First-principles data

compound	space group	system	method	remark	result
trigonal yttrium gold aluminum oxide Y2AuAlO5	P31m	-	DFT-r2SCAN	-	interband spacing to the next-higher band at the electron band edge 0.58 eV; smallest separation ΔE_min to the next band for near-edge hole states 0.00 eV; hole effective mass in the lightest direction 0.74 m_0; splitting between the spin-up and spin-down valence band maxima 0.00 eV; vertical energy spacing from the valence band edge to the next band below 0.76 eV
monoclinic Be2AlSi2N5	P2_1	Vac_N^{0} center	DFT-r2SCAN	-	net magnetic moment of the vacancy supercell relative to the pristine supercell 1 μ_B
AcSn3	P63/mmc	(10-10) surface	DFT-r2SCAN	-	electron work function 2.93 eV
(110)-oriented tetragonal silver tin telluride AgSn2Te3 surface	P4/mmm	-	DFT-r2SCAN	-	specific surface energy 0.26 J/m^2
2H-MoSe2	P63/mmc	-	DFT-r2SCAN	-	volume 21.7 Å³ per atom
orthorhombic zirconium aluminum nitride Zr4Al2N	Pmma	-	DFT-PBEsol	-	volume 18.4 Å³ per atom
Lu7GeNb7WO32	P2	-	DFT-r2SCAN	-	volume 12.0 Å³ per atom
rhombohedral gadolinium lutetium scandium oxide Gd10Lu3Sc3O24	R3	-	DFT-HSE06	-	calculated direct band gap 5.08 eV; calculated Eg^SOC 4.95 eV
trigonal bismuth magnesium oxide Bi2Mg6O9	P-3	-	r2SCAN+rVV10	-	STH binding energy 0.58 eV; separation between the STH level and the top of the valence band 1.48 eV
Nb6PdZn	Pm-3	-	r2SCAN+rVV10	-	rigidity modulus 74 GPa; Young's modulus (Y) 195 GPa
triclinic osmium tungsten oxide OsW7O24	P1	-	DFT-HSE06	-	maximum atomic magnetic moment μ_max 0.64 μ_B; magnetization 0.00 T
Lu6Y5AgO18	P-1	-	DFT-HSE06	-	calculated direct band gap 2.05 eV; calculated Eg^SOC 1.96 eV
In4GaAs5	R3m	-	HSEsol	-	ΔHf -0.34 eV atom⁻¹
tetragonal copper gallium aluminum sulfide Cu2GaAlS4	I-4	-	DFT-r2SCAN	-	ΔHf -0.84 eV atom⁻¹
tetragonal CsNa2Ba2H4I2Cl	I4/mmm	-	DFT-r2SCAN	-	net magnetization 0.00 μB per atom
(0001)-oriented trigonal strontium silver sulfide Sr3Ag5S6 surface	P31m	slab: large	DFT-r2SCAN	-	ΔE_ads(COOH) at the r²SCAN level -1.78 eV; ΔE_ads(HCOO) at the r²SCAN level 0.10 eV; r2SCAN adsorption energy difference (COOH minus HCOO) -1.870 eV
Cu2BeSnTe4	I-4	(102) surface	r2SCAN+rVV10	may be polar	specific surface energy 0.56 J/m^2
(011)-oriented B31 manganese phosphide surface	-	-	DFT-r2SCAN	-	electron work function 5.12 eV
rhombohedral lead hafnium zirconium oxide Pb5Hf4ZrO15	R3m	Vac_O^{0} center	DFT-r2SCAN	-	net magnetic moment of the vacancy supercell relative to the pristine supercell 0.00 μ_B
monoclinic potassium thulium zirconium selenide KTmZrSe4	P2_1/c	-	r2SCAN+rVV10	4f moments left out	net magnetization 0.00 μB per atom
(11-20)-oriented trigonal beryllium titanium nitride BeTiN2 surface	P3m1	-	DFT-r2SCAN	-	specific surface energy 1.87 J/m^2
TlB3O5	P212121	-	DFT-r2SCAN	-	calculated direct band gap 4.84 eV
orthorhombic HfTa2Nb2W12Os2	Cmmm	-	DFT-r2SCAN	-	bulk modulus K 286 GPa
CaPd2Zn4	P42/mnm	-	DFT-r2SCAN	-	bulk modulus K 95 GPa